Computed values

reconstructed clean β-Ga2O3(010) surface after adsorption of 2.9 HF molecules per nm², removal of one surface atom as H2O(g), 1.37 nm² cell; r2SCAN+rVV10 (remark: not checked against measurements; a rebuilt layer, which a real surface needn't reach; an upper bound); minimum removal energy over the sites sampled, any ligands coming from the surface: 2.47 eV
GaN(0001), with OH on three in four of the top Ga atoms and H2O on the rest, after replacing 2.9 OH per nm² by F, removal of one surface atom as GaF3(g), 1.05 nm² cell; HSE06//r2SCAN+rVV10 (remark: not checked against measurements; an upper bound; the polar slab has an unscreened field; the starting surface has a lower form); minimum removal energy over the sites sampled, any ligands coming from the surface: 6.71 eV